DFT results

Compound	Symmetry	Theory	Result
hexagonal Ti4N2AsSb	P-6m2	GGA-PBEsol	ρ(300 K) 23.6 uOhm cm
monoclinic SrCu3S3O	Pm	MACE-MPA-0 (machine-learned potential)	bulk modulus 51 GPa